DFT results

According to DFT-PBEsol, tetragonal Ti<sub>4</sub>MoIr<sub>3</sub> (space group I4/mmm, tetragonal) has an electron-phonon resistivity at 300 K of 27.3 μΩ-cm. At the DFT-r2SCAN level, tetragonal WPtAu (space group I4mm, tetragonal) (lattice fixed to that of WPtNi) shows an electron-phonon resistivity at 300 K of 8.5 μΩ-cm. At the DFT-r2SCAN level, tetragonal Pd<sub>5</sub>Ag (space group P4/mmm, tetragonal) shows an electron-phonon resistivity at 300 K of 12.7 μΩ-cm. At the DFT-PBEsol level, hexagonal RbZn<sub>5</sub> (space group P6/mmm, hexagonal) shows an electron-phonon resistivity at 300 K of 34.2 μΩ-cm. According to DFT-PBEsol, tetragonal BaLaTe<sub>2</sub> (space group P4/mmm, tetragonal) has an electron-phonon resistivity at 300 K of 26.6 μΩ-cm. According to DFT-r2SCAN, tetragonal MgScCu (space group I4mm, tetragonal) has an electron-phonon resistivity at 300 K of 17.2 μΩ-cm. At the DFT-PBEsol level, rhombohedral Zr<sub>2</sub>Ir<sub>3</sub>In<sub>2</sub> (space group R-3m, rhombohedral) shows an electron-phonon resistivity at 300 K of 16.6 μΩ-cm. According to DFT-r2SCAN, cubic HfNi<sub>4</sub>Cu (space group F-43m, cubic) has an electron-phonon resistivity at 300 K of 13.3 μΩ-cm. At the DFT-r2SCAN level, orthorhombic Hf<sub>3</sub>NbCN<sub>3</sub> (space group Immm, orthorhombic) shows an electron-phonon resistivity at 300 K of 25.9 μΩ-cm. According to DFT-r2SCAN, rhombohedral Y<sub>2</sub>MoAl<sub>3</sub> (space group R-3m, rhombohedral) has an electron-phonon resistivity at 300 K of 60.8 μΩ-cm. At the DFT-r2SCAN level, tetragonal Sc<sub>3</sub>Pd<sub>2</sub>Ni (space group P4/mmm, tetragonal) shows an electron-phonon resistivity at 300 K of 11.1 μΩ-cm. According to DFT-r2SCAN, orthorhombic TiAl<sub>2</sub>Si (space group Cmcm, orthorhombic) has an electron-phonon resistivity at 300 K of 34.0 μΩ-cm.